Crystal	Space group	System	Method	Remark	Result
wurtzite InP	P63mc	+2% biaxial strain in the (0001) plane, other dimensions held	PBEsol	-	strain energy 8.919 meV/atom; avg. in-plane stress (+ = tension) 2.997 GPa
Pd₃RuGe₂Si₂	Pm	-	MACE-MPA-0 (machine-learned potential)	-	arithmetic mean of the Voigt and Reuss shear moduli 58.08 GPa; E_Hill 152.7 GPa
Sr₃HfTi₂O₉	P4/mmm	under biaxial strain of -1.6% in the (110) plane	MACE-MPA-0+D3(BJ) (machine-learned potential)	-	strain energy 7.511 meV/atom; avg. in-plane stress (+ = tension) -6.078 GPa
Ga₄Al₄P₇As	P3m1	+1% [0001] uniaxial strain, lateral dimensions fixed	PBEsol	-	hole eff. mass (directional harmonic avg.) 0.269 m_0; strain energy 1.038 meV/atom; uniaxial stress (+ tensile, − compressive) 1.731 GPa
W₂S₃Te	P3m1	-	PBE+D3(BJ)	-	cell parameter a 3.234 Å; c 12.52 Å; crystallographic density D_x 8.659 g/cm3; average nearest-neighbour interatomic distance 2.466 Å
rock-salt LaAs	Fm-3m	at 1 gigapascals	WC	doubtful	density of states within about 0.2 eV of the Fermi energy 0.117 states/eV per atom
SrAg₄BaO₄	C2	using the SrAg₄PbO₄ cell parameters	PBEsol	-	calculated E_g^dir 1.627 eV
α-CoSO₄	-	at 4.5 gigapascals	HSE06	-	magnetization M 0.50 μB/atom